Simulation summary

LDA predicts that RuZn7 (Fm-3m) has a DOS near E_F (about ±0.2 eV) of 0.478 states/eV per atom.
r²SCAN predicts that RuCoCu2Al2 (Fmm2, No. 42) has a DOS near E_F (about ±0.2 eV) of 0.393 states/eV per atom, a spin polarisation in the vicinity of the Fermi level of -31.00 % and a largest on-site spin moment of 1.963 Bohr magnetons.
PBEsol+SOC predicts that Gd3S2F4 (I4/mmm) (+3% uniaxial strain along [001]) (remark: doubtful: the average over energy may be far from the value at the Fermi level itself, and can even change the other way) has a DOS near E_F (about ±0.2 eV) of 2.163 states/eV per atom.
HISS predicts that Ti4AlC2O (P-6m2, No. 187) has a DOS near E_F (about ±0.2 eV) of 0.251 states/eV per atom, a VRH shear modulus G of 157.0 GPa, a Young's modulus (Voigt–Reuss–Hill average) of 372.0 GPa, an elastic constant C11 of 431.1 GPa, an elastic constant C12 of 80.70 GPa and an elastic constant C13 of 86.16 GPa.
optB88-vdW gives W2Co3PtNi2 (Pmm2, No. 25) a DOS near E_F (about ±0.2 eV) of 0.793 states/eV per atom.
SCAN predicts that Fe5Ir (P4/mmm, No. 123) has a DOS near E_F (about ±0.2 eV) of 0.662 states/eV per atom, a spin polarisation in the vicinity of the Fermi level of 12.38 % and a largest on-site spin moment of 2.918 Bohr magnetons.
GGA-PBEsol gives La4VP2Se (P2/m, No. 10) (remark: not the ground state) a DOS near E_F (about ±0.2 eV) of 0.561 states/eV per atom, a spin polarisation in the vicinity of the Fermi level of 6.62 % and a largest on-site spin moment of 3.105 Bohr magnetons.
AM05 predicts that Ru2Al3 (I4/mmm, No. 139) has a DOS near E_F (about ±0.2 eV) of 0.286 states/eV per atom.
MS-B86bl gives VS2 (vanadium disulfide) (R3m, No. 160) (at 0.5 GPa) a DOS near E_F (about ±0.2 eV) of 0.255 states/eV per atom, an average electron speed at the Fermi level of 1.616 10⁵ m/s, a spin polarisation in the vicinity of the Fermi level of -67.79 % and a largest on-site spin moment of 0.967 Bohr magnetons.
optB88-vdW predicts that Au2CuZrTe4 (I-42m, No. 121) has a DOS near E_F (about ±0.2 eV) of 0.811 states/eV per atom.
v2-sregTM gives MnFeCoNi5 (Amm2, No. 38) a DOS near E_F (about ±0.2 eV) of 0.565 states/eV per atom, a spin polarisation in the vicinity of the Fermi level of -26.26 % and a largest on-site spin moment of 3.309 Bohr magnetons.
TM predicts that RuPt2AgCu4 (R-3m) (+1.5% biaxial strain in the (11-20) plane) has a DOS near E_F (about ±0.2 eV) of 0.628 states/eV per atom, a spin polarisation in the vicinity of the Fermi level of -39.58 % and a largest on-site spin moment of 1.479 Bohr magnetons.
GGA-PBEsol gives Co4Al3Si (R3) (+3.6% shear strain between [1-100] and [0001]) a DOS near E_F (about ±0.2 eV) of 0.826 states/eV per atom, an energy relative to the unstrained structure of 4.388 meV per atom and a tangential stress of 3.412 GPa.
optB86b-vdW+SOC predicts that Pu4As3P (Pm-3m) (+1.5% biaxial strain in the (001) plane) has a DOS near E_F (about ±0.2 eV) of 3.224 states/eV per atom, a largest on-site spin moment of 4.497 Bohr magnetons and a max. abs. orbital moment on a single atom of 2.947 Bohr magnetons.
HSE predicts that Ni8Li (I4/mmm, No. 139) has a DOS near E_F (about ±0.2 eV) of 0.343 states/eV per atom, a spin polarisation in the vicinity of the Fermi level of -39.28 % and a largest on-site spin moment of 0.835 Bohr magnetons.
HSE gives RhPt6Ag3 (P3m1, No. 156) a DOS near E_F (about ±0.2 eV) of 0.519 states/eV per atom, a spin polarisation in the vicinity of the Fermi level of -27.21 % and a largest on-site spin moment of 1.609 Bohr magnetons.
rVV10 gives VNi7 (P-6m2, No. 187) (remark: doubtful: the average over energy may be far from the value at the Fermi level itself, and can even change the other way) a DOS near E_F (about ±0.2 eV) of 1.571 states/eV per atom.
WC gives rock-salt nickel oxide (remark: not the ground state) a DOS near E_F (about ±0.2 eV) of 0.728 states/eV per atom, an average electron speed at the Fermi level of 3.145 10⁵ m/s, a spin polarisation in the vicinity of the Fermi level of -7.16 % and a largest on-site spin moment of 1.275 Bohr magnetons. In the lab, it shows an ordered moment of 1.81 μB (single crystal, for Ni, spin moment gS, neutron diffraction).
LDA gives SrRhNiBiSb (P4/nmm) a DOS near E_F (about ±0.2 eV) of 0.706 states/eV per atom.
optB88-vdW predicts that Mg2In3 (R-3m) (-4.5% biaxial strain in the (11-20) plane) has a DOS near E_F (about ±0.2 eV) of 0.354 states/eV per atom.
r²SCAN gives VAg3 (Pm-3m, No. 221) a DOS near E_F (about ±0.2 eV) of 0.507 states/eV per atom, an average electron speed at the Fermi level of 3.887 10⁵ m/s, a spin polarisation in the vicinity of the Fermi level of 26.10 %, a VRH shear modulus G of 29.47 GPa, a Young's modulus (Voigt–Reuss–Hill average) of 80.39 GPa and an elastic constant C11 of 116.8 GPa.
HSE predicts that BaMgIn3 (I-4m2) (at 1 GPa) has a DOS near E_F (about ±0.2 eV) of 0.255 states/eV per atom.
r2SCAN+rVV10 predicts that HfN (P63/mmc) (-0.75% uniaxial strain along [0001]) has a DOS near E_F (about ±0.2 eV) of 0.241 states/eV per atom, an energy relative to the unstrained structure of 1.067 meV per atom and an axial stress under uniaxial loading (tensile positive) of -4.163 GPa.
GGA-PBEsol predicts that Hf2NbB4 (Immm, No. 71) has a DOS near E_F (about ±0.2 eV) of 0.353 states/eV per atom.